According to r2SCAN, CsMgZn3As3 (space group Pmm2) has a D$_{calc}$ of 4.985 g/cm3, a nearest-neighbor distance averaged over all atoms of 2.687 Å, a unit-cell parameter a of 4.198 Å, a b of 4.281 Å, a unit-cell parameter c of 10.72 Å and a mean bond length between the Mg site and its 9 nearest neighbours of 2.859 Å. At the r2SCAN level, Y$_2$Ag$_2$MgGa$_2$ (space group #1) (atomic ordering with P1 symmetry) shows a D$_{calc}$ of 6.286 g/cm3, a nearest-neighbor distance averaged over all atoms of 2.782 Å, a unit-cell parameter a of 5.730 Å, a b of 7.149 Å and a unit-cell parameter c of 8.109 Å. According to PBEsol, SnHg$_5$Se$_3$TeS$_2$ (space group #8) has a D$_{calc}$ of 9.214 g/cm3, a nearest-neighbor distance averaged over all atoms of 2.736 Å, a unit-cell parameter a of 13.38 Å, a b of 4.039 Å, a unit-cell parameter c of 11.36 Å and a lattice angle β of the conventional cell of 114.5 deg. At the rev-vdW-DF2 level, Sn$_3$Se$_2$Te (space group #164) shows a D$_{calc}$ of 6.142 g/cm3, a nearest-neighbor distance averaged over all atoms of 3.046 Å, a unit-cell parameter a of 4.344 Å, a unit-cell parameter c of 10.62 Å and a Sn-site bond distance averaged over the first neighbor shell of 3.058 Å. According to r2SCAN, InB$_3$N$_2$As$_2$ (space group #8) (at 3 GPa) has a D$_{calc}$ of 5.217 g/cm3, a nearest-neighbor distance averaged over all atoms of 1.717 Å and a B-site bond distance averaged over the first neighbor shell of 1.599 Å. According to r2SCAN, Pb$_4$CdS$_2$Se$_3$ (space group #160) has a D$_{calc}$ of 7.657 g/cm3, a nearest-neighbor distance averaged over all atoms of 2.965 Å, a unit-cell parameter a of 4.238 Å, a unit-cell parameter c of 51.96 Å and a mean bond length between the Cd site and its 6 nearest neighbours of 2.854 Å. According to r2SCAN, Sc$_5$SnS$_4$ (space group #87) has a D$_{calc}$ of 4.043 g/cm3, a nearest-neighbor distance averaged over all atoms of 2.616 Å, a unit-cell parameter a of 8.472 Å, a unit-cell parameter c of 5.398 Å and a mean bond length between the S site and its 6 nearest neighbours of 2.669 Å. At the r2SCAN level, Sr$_3$MnFeO$_7$ (space group #63) (remark: not the ground state) shows a D$_{calc}$ of 5.484 g/cm3, a nearest-neighbor distance averaged over all atoms of 2.058 Å, a unit-cell parameter a of 5.441 Å, a b of 19.87 Å and a unit-cell parameter c of 5.441 Å. At the r2SCAN level, LaNiSb (space group P63/mmc) shows a D$_{calc}$ of 7.413 g/cm3, a nearest-neighbor distance averaged over all atoms of 2.792 Å, a unit-cell parameter a of 4.400 Å, a unit-cell parameter c of 17.07 Å and a mean bond length between the Ni site and its 7 nearest neighbours of 2.975 Å. At the r2SCAN level, BaTa$_2$Sb$_2$O$_{11}$ (space group #8) shows a D$_{calc}$ of 5.757 g/cm3, a nearest-neighbor distance averaged over all atoms of 1.927 Å, a unit-cell parameter a of 9.605 Å, a b of 5.720 Å, a unit-cell parameter c of 10.10 Å and a lattice angle β of the conventional cell of 107.2 deg. At the r2SCAN+rVV10 level, Ti2VMoSe8 (space group Pmm2) shows a D$_{calc}$ of 5.650 g/cm3, a nearest-neighbor distance averaged over all atoms of 2.530 Å, a unit-cell parameter a of 3.401 Å, a b of 12.79 Å, a unit-cell parameter c of 5.907 Å and a mean bond length between the Se site and its 3 nearest neighbours of 2.536 Å. According to HSE06, Rb$_4$TlH$_5$ (space group #166) has a D$_{calc}$ of 3.560 g/cm3, a nearest-neighbor distance averaged over all atoms of 2.937 Å, a unit-cell parameter a of 4.211 Å, a unit-cell parameter c of 50.23 Å and a mean bond length between the Tl site and its 6 nearest neighbours of 2.824 Å. According to r2SCAN, AuAgBr$_6$ (space group #149) has a D$_{calc}$ of 5.850 g/cm3, a nearest-neighbor distance averaged over all atoms of 2.578 Å, a unit-cell parameter a of 6.439 Å, a unit-cell parameter c of 6.201 Å and a mean bond length between the Br site and its 2 nearest neighbours of 2.654 Å. At the r2SCAN+rVV10 level, Hf$_2$WSe$_3$Te$_3$ (space group #156) shows a D$_{calc}$ of 8.181 g/cm3, a nearest-neighbor distance averaged over all atoms of 2.711 Å, a unit-cell parameter a of 3.724 Å and a mean bond length between the W site and its 6 nearest neighbours of 2.758 Å. According to r2SCAN, IrPd2 (space group I4/mmm) has a D$_{calc}$ of 15.25 g/cm3, a nearest-neighbor distance averaged over all atoms of 2.722 Å, a unit-cell parameter a of 2.751 Å, a unit-cell parameter c of 11.65 Å and a mean bond length between the Ir site and its 12 nearest neighbours of 2.731 Å. At the PBEsol level, Ca$_2$V$_2$S$_3$O$_3$ (space group #42) (remark: not the ground state) shows a D$_{calc}$ of 3.662 g/cm3, a nearest-neighbor distance averaged over all atoms of 2.092 Å, a unit-cell parameter a of 8.018 Å, a b of 9.744 Å, a unit-cell parameter c of 7.573 Å and a mean bond length between the V site and its 2 nearest neighbours of 1.809 Å.